α-quartz silica (P3_221, No. 154), V_O defect, defect charge of 0 by r²SCAN (remark: the vacancy's electrons may be shared out unevenly) -> Bader charge of O (one atom 3.3 Å from the defect's centre) -1.62 e, Bader charge of Si (one atom 3.4 Å from the defect's centre) 3.24 e, Bader charge of O (one atom 3.5 Å from the defect's centre) -1.61 e, Bader charge of Si (one atom 3.5 Å from the defect's centre) 3.23 e, Bader charge of O (mean over 4 atoms 3.6 Å from the defect's centre) -1.62 e, Bader charge of Si (one atom 3.9 Å from the defect's centre) 3.23 e